At the DFT (r2SCAN) level, Zr3InC2Bi [P3m1] shows a net magnetic moment μ of 0.00 μB/atom.
According to r²SCAN+U, MnGa2O4 [Fd-3m] has a net magnetic moment μ of 0.00 μB/atom.
At the r²SCANh level, InCd2CuS4 [#121] shows a net magnetic moment μ of 0.00 μB/atom.
According to DFT (r2SCAN), KNa11Rh6F36 [P3] (remark: the magnetic order is undecided) has a net magnetic moment μ of 0.00 μB/atom.
At the DFT (r2SCAN) level, C15 CaPt2 [Fd-3m] shows a net magnetic moment μ of 0.00 μB/atom.
According to r²SCAN+U, Mo3K7O13 [#1] (remark: the magnetic order is undecided) has a net magnetic moment μ of 0.04 μB/atom.
At the r²SCAN+rVV10 level, CuBa10B5N12 [#12] shows a net magnetic moment μ of 0.00 μB/atom.
According to r²SCANh, Ta7La7CaSeO32 [#1] has a net magnetic moment μ of 0.00 μB/atom.
According to DFT (r2SCAN), TiSrSiO5 [#15] has a net magnetic moment μ of 0.00 μB/atom.
According to DFT (r2SCAN), Sc3As2 [#62] has a net magnetic moment μ of 0.00 μB/atom.
According to r²SCANh, HgBaSe2 [#29] has a net magnetic moment μ of 0.00 μB/atom.
At the DFT (r2SCAN) level, In8V7O32N [#35] shows a net magnetic moment μ of 0.00 μB/atom.
At the PBE0 level, YLa3O6 [#73] shows a net magnetic moment μ of 0.00 μB/atom.
According to HSEsol, Sn3CaO7 [#9] has a net magnetic moment μ of 0.00 μB/atom.
At the DFT (r2SCAN) level, Ni2Ir3Pt3 [P4/nmm] (remark: the magnetic order is undecided) shows a net magnetic moment μ of 0.35 μB/atom.
At the DFT (r2SCAN) level, InSiAsO6 [#163] shows a net magnetic moment μ of 0.00 μB/atom.
At the DFT (r2SCAN) level, SrLi2C3 [#139] shows a net magnetic moment μ of 0.00 μB/atom.
At the r²SCAN+U level, Fe3MnZn2O8 [#12] (remark: the magnetic order is undecided) shows a net magnetic moment μ of 0.79 μB/atom.
According to r²SCAN+D4, Bi6Se [#166] has a net magnetic moment μ of 0.00 μB/atom.
At the DFT (r2SCAN) level, Hg2Co7La [#160] shows a net magnetic moment μ of 1.23 μB/atom.
According to DFT (r2SCAN), Na3GaO2(O2) [P-1] has a net magnetic moment μ of 0.00 μB/atom.
According to DFT (r2SCAN), GaCu2S3 [#43] has a net magnetic moment μ of 0.00 μB/atom.
According to DFT (r2SCAN), Ir2ZrBa3O9 [#194] has a net magnetic moment μ of 0.00 μB/atom.
According to DFT (r2SCAN), Au2Mo3Si6 [#139] has a net magnetic moment μ of 0.00 μB/atom.